DFT results

the gas-phase dissociative ionization e⁻ + Sb(CF3)2 → Sb(CF3) + CF3⁺ + 2 e⁻ / r2SCAN-D4//ωB97X-D3(BJ) (remark: not checked against measurements) / thermochemical threshold E_th(0 K) 11.17 eV
elementary step HCOOH* → HCOO* + H* on C-covered Rh(111) with 4.0 preadsorbed C atoms per nm², surface cell area 1.01 nm² / optB88-vdW//rev-vdW-DF2 (remark: the same calculation in rev-vdW-DF2 missed its lab check on clean surfaces' barriers; the clean surface's value is doubtful) / transition-state energy relative to that on the clean surface, both referenced to the gas phase 0.20 eV
amorphous In-Ga oxide (In:Ga = 3:1), O atom (bonded to 3 In and 1 Ga; 3.52 Å from the defect) at an O vacancy (charge 0; the missing O was bonded to 1 In and 2 Ga; nearest metals Ga at 2.0 Å, In at 2.0 Å, Ga at 2.7 Å, Ga at 3.2 Å and In at 3.5 Å) / HSE06 on r2SCAN geometries (remark: such values missed their lab check; a learned potential made the glass) / ¹⁷O quadrupole coupling C_Q (eQV_zz/h) -2.59 MHz
InGaZnO4 (amorphous, low density, 5.24 g/cm³), hydroxyl's O at interstitial H (charge +1) / r2SCAN with a full core hole (remark: such values missed their lab check; a learned potential made the glass; some sites aren't minima in HSE06; some sites include a lasting rearrangement of the glass) / O K-edge XAS leading-edge position at a cross section of 0.25 Mb, averaged across 16 absorbing sites, with 1 eV broadening and energies calibrated to the measured ZnO peak 533.49 eV / lowest site-resolved O K-edge NEXAFS onset (16 sites, threshold of 0.25 Mb, spectra broadened by 1 eV and calibrated to the experimental peak of ZnO) 532.68 eV / photon energy at which the O K-edge absorption cross-section rises to 0.25 Mb (highest of 16 sites, 1 eV broadening, calibrated on the experimental ZnO peak) 533.94 eV / variability (1 SD) of the O K-edge absorption threshold across 16 sites 0.35 eV / photon energy at which the O K-edge cross-section first reaches 0.25 Mb, averaged over the 3 sites bonded to 1 Ga and 1 Zn (1 eV broadening, calibrated to the measured ZnO peak) 533.79 eV / photon energy at which the O K-edge cross-section first reaches 0.25 Mb, averaged over the 3 sites bonded to 2 In and 1 Zn (1 eV broadening, calibrated to the measured ZnO peak) 533.35 eV
52.2°-misoriented bicrystal of CsCl-type RuAl with Al replaced by Ru at the asymmetric Σ75 (3 -4 0)/(2 -11 10) interface, antisite coverage 3.0 atoms/nm², most stable arrangement identified / r2SCAN + Landauer transport (remark: this method missed its lab check on pure metals' clean boundaries; includes any change in the boundary's own structure; without spin, though a magnetic state lies lower) / change in specific resistance relative to the clean grain boundary 0.243 fΩ m²
gaseous AsH(NMe2), name: (dimethylamido)hydridoarsenic / ωB97M-V//ωB97X-D3(BJ) (remark: not checked against measurements) / vertical IP 6.95 eV / adiabatic IE 6.77 eV / vertical electron affinity 0.37 eV / adiabatic electron affinity (AEA) 0.92 eV / VDE of the anion 1.21 eV
As in place of one Si atom 3.3 Å below the Ni/Si-terminated NiSi(010) surface, axes b < a < c / r2SCAN+rVV10 on rescaled rev-vdW-DF2 geometries (remark: the same calculation in rev-vdW-DF2 missed its lab check on pure metals) / substitutional impurity formation energy (μ_As set by gaseous AsH3 minus 3/2 H2, μ_Si by bulk solid Si) 0.06 eV / segregation energy E_seg with respect to the same type of site at a depth of 5.0 Å (negative if this site is favoured) 0.00 eV
gaseous GeF4(NCMe)⁻, doublet, in loosely held pieces, anion of: (acetonitrile)tetrafluorogermanium / ωB97X-D3(BJ) / net Hirshfeld charge on the Ge atom 0.37 e / minimum Hirshfeld charge on a single F atom -0.34 e / maximum Hirshfeld partial charge among the F atoms -0.29 e / Hirshfeld spin on Ge 0.62 / lowest Hirshfeld spin population among the fluorine atoms 0.04 / maximum Hirshfeld atomic spin population for F 0.15
the reaction Al(CH3)2* + CuI* → Al(CH3)2I* + Cu* on Al-terminated θ-CuAl2(001) / harmonic transition-state theory on rev-vdW-DF2 (remark: this method missed its lab check on barriers) / log10 of the forward rate constant in site⁻¹ s⁻¹ at 200 °C and unit coverages 5.4 / log10 of the forward rate constant in site⁻¹ s⁻¹ at 300 °C and unit coverages 6.6 / log10 of the forward rate constant in site⁻¹ s⁻¹ at 400 °C and unit coverages 7.4
the first transition state in the aqueous cleavage of the Si-N bond of Si(OH)3-NHSiH3 (a cluster model of silicon nitride) by F⁻, no further explicit waters, etchant at 1 mol/L, associative path; at this point: Si-F forms / B3LYP-D4/C-PCM / Si-N bond distance (bond to the leaving group) 1.713 angstrom / abs(ν_imag) 161 cm^-1 / incipient Si–F bond length 2.388 angstrom / ∠(incoming group···central atom–leaving group) 82 deg
free pair of neutral arsenic and osmium atoms, lowest state found, E(AB) − E(A) − E(B) / scalar-relativistic r2SCAN (remark: not checked against measurements; lacks spin-orbit coupling, which matters here) / interatomic potential energy U(r) at r = 1.6 Å 7.200 eV / interatomic potential energy U(r) at r = 1.8 Å -0.763 eV / interatomic potential energy U(r) at r = 2 Å -3.272 eV
gas-phase dissociation RhCp(CO)(NMe3) → Rh(CO)(NMe3) + Cp / ωB97M-V//ωB97X-D3(BJ) (remark: not checked against measurements) / bond dissociation energy at 0 K 2.97 eV